{"compound": "freestanding (001)-oriented ZrO2 thin film 6 cation layers thick, cut from the ferroelectric orthorhombic Pca2_1 phase", "system": "polar axis c, with 1 × (O added as a peroxide) on each face per 27 Å² cell, faces named by its polarization as cut", "method": "PBEsol on r2SCAN+rVV10 geometries", "remark": "not checked against measurements", "energy of the parent bulk crystal relative to the bulk monoclinic (P21/c) phase [meV per cation]": 52.3}